Simulation summary

formula, symmetry, method, V/N [Å^3/atom]
Co3LiNa2O6, C2/m, PET-OMAD-S (machine-learned potential), 8.9